{"compound": "amorphous SiO2 with 4.1 OH per nm²", "system": "C atom (in C11H24HfN3; bonded to H, 2 C and Hf; one of 5 alike) of reacted HfCp(NMe2)3 (turned into C11H24HfN3 (with H from the slab, on O)), coverage 0.69 per nm²", "method": "r2SCAN on r2SCAN+rVV10 geometries", "remark": "one small patch, and a learned potential made the glass; the surface is metastable, as it has a lower form; other products may be lower", "Bader charge of C (ground state) [e]": -0.09, "Bader charge of C (with the core hole, counting its charge) [e]": -1.26, "adsorbate's gain of Bader electrons with the core hole (which overstates the charge transfer)": 0.09}